α-cristobalite SiO2(101) with 2.4 OSiMe3 and 2.4 OH per nm², O atom (in C3H6O2; bonded to H and C) of reacted EtCOOH (turned into C4H9O2 (with CH3 from the slab, on Si)), coverage 0.61 per nm² by r2SCAN+rVV10 (remark: one of several forms of this termination; other products may be lower) -> bond length O-H 0.96 Å, bond length O-C 1.42 Å, height above the adsorbate-free surface's top heavy atom 0.9 Å